Relaxed structures from a DFT study of S on C's site next to S on C's site in SiC (P63mc); 4H polytype, on the C site with 4 Si at 1.89 Å and the C site with 4 Si at 1.88 to 1.90 Å

They can include metastable forms, forms that only their symmetry keeps from distorting, and reference structures, such as a clean host or a free molecule. Many lattices were held, and may come from another functional. Learned potentials proposed many of the starting structures, and made any amorphous part.

A supercell with the defect (78 C, 2 S and 80 Si atoms), relaxed in r2SCAN:
160
Lattice="-6.1558 10.6622 0 7.6948 -2.6655 -10.0772 -12.3116 -5.3311 0" pbc="T T T"
Si 0 -5.325 -10.07
Si -7.69 -2.664 -10.07
Si -1.546 -2.66 -10.072
Si -6.156 -0.004 -10.066
Si 0.003 0 -10.073
Si -4.615 2.663 -10.071
Si -1.536 2.66 -10.074
C -6.272 -5.304 -8.275
C -2.965 -5.3 -8.264
C -7.691 -2.663 -8.183
C -1.545 -2.65 -8.181
C 1.526 -2.662 -8.191
C 4.579 -2.672 -8.203
C -4.623 -2.592 -8.228
C -9.225 -0.029 -8.198
C -6.166 0.013 -8.179
C -3.072 0.014 -8.191
C -0.002 0.006 -8.188
C 3.061 0.001 -8.193
S -10.771 2.741 -8.182
C -7.658 2.668 -8.197
C -4.604 2.671 -8.186
C -1.536 2.659 -8.19
C 1.543 2.659 -8.198
C -6.139 5.337 -8.183
C -3.076 5.327 -8.188
C -0.013 5.299 -8.197
Si -0.017 -3.544 -7.56
Si -4.617 -0.862 -7.576
Si -1.542 -0.883 -7.565
Si 1.526 -0.884 -7.564
Si 4.59 -0.887 -7.577
Si -6.126 1.776 -7.55
Si -3.07 1.775 -7.559
Si 0.004 1.775 -7.561
Si 3.085 1.779 -7.56
Si -7.67 4.448 -7.568
Si -4.611 4.444 -7.555
Si 1.541 4.421 -7.554
Si -3.115 7.102 -7.558
Si -4.62 -5.461 -7.54
Si -6.109 -3.541 -7.549
Si -3.127 -3.533 -7.548
Si -7.685 -0.914 -7.542
Si -9.026 1.656 -7.487
Si -1.552 4.414 -7.543
Si -0.207 6.988 -7.487
C -7.73 -6.224 -5.67
C -9.241 -3.56 -5.662
C -10.773 -0.931 -5.685
C -7.711 -0.89 -5.65
C -4.627 -0.887 -5.674
C -1.544 -0.876 -5.668
C 1.523 -0.891 -5.668
C -12.403 1.734 -5.667
C -9.149 1.742 -5.67
C -6.146 1.781 -5.658
C -3.079 1.772 -5.667
C -0.006 1.773 -5.666
C -7.664 4.445 -5.663
C -4.604 4.44 -5.663
C -1.533 4.429 -5.658
C -6.156 7.112 -5.662
C -3.09 7.107 -5.666
C -6.185 -3.521 -5.648
C -3.058 -3.518 -5.647
S -10.783 4.331 -5.612
Si -3.091 -0.002 -5.052
Si -0.009 0.004 -5.053
Si -4.624 -2.656 -5.034
Si -7.722 -2.639 -5.025
Si -1.519 -2.635 -5.036
Si -12.264 -0.021 -4.983
Si -9.285 -0.01 -4.985
Si -6.167 -0.004 -5.038
Si 3.046 0.003 -5.043
Si -7.673 2.665 -5.019
Si -4.608 2.662 -5.039
Si -1.542 2.664 -5.046
Si 1.533 2.655 -5.048
Si -6.12 5.338 -5.036
Si -3.062 5.326 -5.042
Si -4.619 7.995 -5.044
Si -1.565 7.993 -5.022
Si -6.363 -5.21 -4.944
Si -9.038 5.45 -4.945
Si -10.774 2.04 -4.804
C -9.233 -5.335 -3.156
C -10.772 -2.66 -3.155
C -6.152 0 -3.151
C -3.088 -0.008 -3.164
C 0 -0.003 -3.159
C -4.618 2.666 -3.155
C -1.547 2.658 -3.161
C -3.081 5.334 -3.161
C -4.61 7.993 -3.158
C -7.699 -2.669 -3.139
C -4.62 -2.664 -3.147
C -12.349 -0.034 -3.108
C -9.198 -0.028 -3.115
C -13.851 2.664 -3.143
C -10.775 2.691 -3.067
C -7.695 2.664 -3.14
C -12.334 5.342 -3.112
C -9.211 5.346 -3.115
C -6.15 5.332 -3.147
C -7.69 8.001 -3.148
Si -10.76 -4.435 -2.558
Si -10.771 0.857 -2.573
Si -1.559 0.888 -2.565
Si -6.147 8.87 -2.55
Si -7.714 -4.427 -2.496
Si -12.324 -1.789 -2.51
Si -9.221 -1.777 -2.506
Si -6.162 -1.773 -2.517
Si -3.079 -1.777 -2.524
Si -13.858 0.875 -2.509
Si -7.689 0.876 -2.506
Si -4.621 0.889 -2.529
Si -15.389 3.553 -2.519
Si -12.314 3.553 -2.496
Si -9.231 3.554 -2.5
Si -6.152 3.551 -2.515
Si -3.082 3.56 -2.533
Si -10.773 6.228 -2.51
Si -7.669 6.232 -2.496
Si -4.609 6.216 -2.522
C -10.753 -4.441 -0.665
C -1.558 0.887 -0.67
C -6.152 8.862 -0.655
C -12.311 -1.786 -0.617
C -9.221 -1.775 -0.628
C -6.153 -1.776 -0.622
C -13.858 0.894 -0.624
C -10.764 0.878 -0.639
C -7.691 0.892 -0.616
C -4.619 0.89 -0.632
C -15.388 3.555 -0.625
C -12.317 3.554 -0.609
C -9.226 3.556 -0.615
C -6.154 3.555 -0.626
C -3.09 3.565 -0.65
C -13.85 6.224 -0.612
C -10.769 6.217 -0.622
C -7.686 6.221 -0.615
C -4.613 6.219 -0.628
C -9.234 8.882 -0.629
Si 0.002 -0.005 -0.269
Si -10.749 -2.659 -0.036
Si -12.305 0.022 -0.015
Si -6.16 0.003 -0.001
Si -3.091 -0.003 -0.02
Si -16.917 2.657 -0.008
Si -10.771 2.651 -0.007
Si -4.617 2.668 -0.006
Si -1.565 2.673 -0.045
Si -15.38 5.327 -0.008
Si -6.147 5.327 0
Si -10.775 7.994 0.001
Si -7.702 7.991 -0.007
